Simulation summary

a-Si3N4 with 4.3 NH2/nm² and 4.3 NH/nm², TiCl4 adsorbed on a full inhibitor layer of acetic acid (bound by AcOH + NH2* → C2H3O2* + NH3; 4.3 per nm²), supercell area of 1.16 nm²
functional: transition-state theory on r²SCAN+rVV10
remark: not checked against measurements; one patch of a glass that a learned potential made; the slab has a lower form; with estimated vibrations
Arrhenius activation energy of molecular desorption at 250 °C: 1.11 eV
log10(A_des / s⁻¹) for molecular desorption at 250 °C: 17.6
lg(k_des/s⁻¹), molecular desorption, T = 150 °C: 4.4
lg(k_des/s⁻¹), molecular desorption, T = 250 °C: 6.9
lg(k_des/s⁻¹), molecular desorption, T = 350 °C: 8.6